First-principles data

r2SCAN predicts that Sc6SbSe2S3 (C2/m) has a per-atom electron population of the occupied Se(4p) states of 4.8, a DOS-weighted average of E − E$_F$ over occupied Se 4p states of -4.69 eV, a per-atom electron population of the occupied S(3p) states of 4.7 and a DOS-weighted average of E − E$_F$ over occupied S 3p states of -5.74 eV.
r2SCAN+rVV10 gives Ba$_6$AuBi$_2$I$_3$ (C2/m, monoclinic) an average volume per atom of 44.4 Å3/atom.
r2SCAN predicts that Ti$_3$TaC$_4$ (Pm$\bar{3}$m, cubic) has a bare Drude plasma energy of 5.26 eV, a ħω of the lowest plasmon of 23.19 eV, an opaque-surface solar absorptance α$_{sol}$ of 52 %, a T$_{vis}$ of a 10 nm film of 29 % and an average imaginary part of the interband relative permittivity (800–2500 nm) of 7.8.
r2SCAN+rVV10 gives BaRhBi3 (I4mm) an average volume per atom of 29.6 Å3/atom.
r2SCAN gives Zr$_3$Zn$_4$Al$_2$ (C2/m, monoclinic) a distance between nearest zinc atoms of 2.46 Å, a shortest Zn–Al bond length of 2.50 Å and a shortest Zr–Zn bond length of 2.92 Å.
r2SCAN+rVV10 gives Y$_4$BiTe$_2$Se (P2/m, monoclinic) an E$_f$ of -1.57 eV per atom.
r2SCAN gives MnRhZn$_2$ (I4/mmm, tetragonal) a C$_{abs}$/V of a small sphere in water (400–700 nm) of 14 μm²/μm³ and a C$_{abs}$/V of a small sphere in water (700–1350 nm) of 8.3 μm²/μm³.
HSE06 predicts that CeNiUO6 (P-31c) has a theoretical bandgap energy of 3.00 eV.
r2SCAN gives La2NiPd4As3 (P-4m2) a Fermi-level density of states of 0.53 per eV per atom.
r2SCAN+rVV10 predicts that C$_{10}$H$_{18}$O$_2$ (P2$_1$, monoclinic) has an effective mass of electrons of 9.30 m_e.
r2SCAN predicts that Ta$_3$Ir (Pm$\bar{3}$n, cubic) (remark: metallic, and in good metals electrons carry most of the heat) has a Wiedemann–Franz electronic thermal conductivity at room temperature of 42 W/m-K, a Pugh ratio (K/G) of 1.91, a speed of sound (longitudinal) of 4.96 km s⁻¹, a transverse sound velocity of 2.75 km s⁻¹, an average speed of sound of 3.07 km s⁻¹, a Debye temperature of 355 K and a minimum lattice thermal conductivity of 0.88 W/m-K.
r2SCAN gives Mg$_3$HfTi$_2$N$_6$ (C2/m, monoclinic) an electron effective mass along [010] of 0.39 m_e, an electron mass in a direction 17° away from the perpendicular to the b–c plane of 0.45 m_e and an effective electron mass at 17° to the c direction of 0.64 m_e.